First-principles data

L1₂ Al3Sc Σ3 (112)[1-10] symmetric tilt grain boundary with W replacing Al, solute coverage 0.61 atoms/nm² / DFT-PBEsol (remark: not checked against measurements) / segregation energy from the same sort of site in bulk Al3Sc (negative if bound) (most stable site) -0.50 eV